When pyrite-type PtSb2 in Pa-3 is calculated with DFT-PBE, the wavenumber of the lowest-lying optical phonon at the Brillouin zone centre (negative if imaginary) is 72.27 1/cm.

We ran DFT (LDA) on Al2NP in P-4m2, No. 115 and found that its wavenumber of the lowest-lying optical phonon at the Brillouin zone centre (negative if imaginary) is 213.3 1/cm.

When CGe2Si in Pmm2, No. 25 (+2% uniaxial strain along [010]) is calculated with DFT (r2SCAN), the wavenumber of the lowest-lying optical phonon at the Brillouin zone centre (negative if imaginary) is 140.9 1/cm.

We ran PET-OMat-S (machine-learned potential) on Fe3PtS2Si in R-3m, No. 166 (remark: doubtful: it relaxed to a cell whose proportions differ from the given one's by over 8%) and found that its wavenumber of the lowest-lying optical phonon at the Brillouin zone centre (negative if imaginary) is -90.80 1/cm.

We ran DFT-PBEsol on ordered BaZr0.5Ti0.5O3 in Fm-3m, No. 225 (-0.8% biaxial strain in the (110) plane) and found that its wavenumber of the lowest-lying optical phonon at the Brillouin zone centre (negative if imaginary) is 101.6 1/cm, its direction-averaged optical dielectric constant is 5.677 and its directionally averaged long-wavelength refractive index is 2.383.

When a sheet of SnO (tin(II) oxide) (+2% biaxial strain in its plane) is calculated with SevenNet-l3i5 (machine-learned potential), the wavenumber of the lowest-lying optical phonon at the Brillouin zone centre (negative if imaginary) is 87.05 1/cm.

When cubic Laves phase NaPt2 is calculated with DFT-PBE, the wavenumber of the lowest-lying optical phonon at the Brillouin zone centre (negative if imaginary) is 71.55 1/cm.

We ran Stillinger-Weber (force field) on ordered Hg0.5Zn0.5Se0.5Te0.5 in P3m1, No. 156 (+1.5% biaxial strain in the (11-20) plane) and found that its wavenumber of the lowest-lying optical phonon at the Brillouin zone centre (negative if imaginary) is 55.84 1/cm.

We ran PBE+D3(BJ) on SSeSn in P-3m1, No. 164 (+0.5% biaxial strain in the (0001) plane) and found that its wavenumber of the lowest-lying optical phonon at the Brillouin zone centre (negative if imaginary) is 28.55 1/cm.

We ran SevenNet-0 (machine-learned potential) on ZrMnCoAl in F-43m and found that its wavenumber of the lowest-lying optical phonon at the Brillouin zone centre (negative if imaginary) is 129.0 1/cm.

We ran DFT-PBEsol on La2NiO6Zn in R-3, No. 148 and found that its wavenumber of the lowest-lying optical phonon at the Brillouin zone centre (negative if imaginary) is 69.08 1/cm.

We ran PET-OMAD-S (machine-learned potential) on BN3Sc2 in C2/m, No. 12 and found that its wavenumber of the lowest-lying optical phonon at the Brillouin zone centre (negative if imaginary) is -463.1 1/cm.

We ran PET-OMat-S (machine-learned potential) on Ge4Ni3Pt in Pm, No. 6 and found that its wavenumber of the lowest-lying optical phonon at the Brillouin zone centre (negative if imaginary) is 79.29 1/cm.

We ran DFT (LDA) on GaS (gallium monosulfide) in R-3m, No. 166 (-1.2% biaxial strain in the (0001) plane) and found that its wavenumber of the lowest-lying optical phonon at the Brillouin zone centre (negative if imaginary) is 73.01 1/cm.

When ordered InP0.5As0.5 in I-42d, No. 122 is calculated with GFN1-xTB (tight binding), the wavenumber of the lowest-lying optical phonon at the Brillouin zone centre (negative if imaginary) is 32.18 1/cm.

We ran DFT-PBEsol on Hg2Zn2S3Se in P3m1 and found that its wavenumber of the lowest-lying optical phonon at the Brillouin zone centre (negative if imaginary) is 23.17 1/cm.

We ran DFT-PBE on ordered AlAs0.5Sb0.5 in R3m, No. 160 (+1.6% biaxial strain in the (0001) plane) and found that its wavenumber of the lowest-lying optical phonon at the Brillouin zone centre (negative if imaginary) is 60.54 1/cm.

We ran EAM (force field) on Co2FePt in C2/m, No. 12 and found that its wavenumber of the lowest-lying optical phonon at the Brillouin zone centre (negative if imaginary) is 47.44 1/cm.

We ran PET-OMat-S (machine-learned potential) on ordered MgS0.375Se0.375Te0.25 in P3m1, No. 156 and found that its wavenumber of the lowest-lying optical phonon at the Brillouin zone centre (negative if imaginary) is 22.70 1/cm.

When MoSSe in P6_3mc, No. 186 is calculated with PBE+D3(BJ), the wavenumber of the lowest-lying optical phonon at the Brillouin zone centre (negative if imaginary) is 33.49 1/cm and the direction-averaged optical dielectric constant is 13.72.

When Ba2Cl2KP in P-6m2, No. 187 is calculated with DFT-PBE, the wavenumber of the lowest-lying optical phonon at the Brillouin zone centre (negative if imaginary) is 37.59 1/cm.

We ran DFT-PBE on CdSeO4 in Cmcm (on the lattice of MgSeO4) and found that its wavenumber of the lowest-lying optical phonon at the Brillouin zone centre (negative if imaginary) is -27.19 1/cm.

When ordered CuIn0.5Al0.5O2 in P-3m1, No. 164 is calculated with r²SCAN+rVV10, the wavenumber of the lowest-lying optical phonon at the Brillouin zone centre (negative if imaginary) is 50.97 1/cm.

We ran PET-OMat-S (machine-learned potential) on CdCo3O4 in P3m1, No. 156 (remark: not the ground state) and found that its wavenumber of the lowest-lying optical phonon at the Brillouin zone centre (negative if imaginary) is 41.80 1/cm.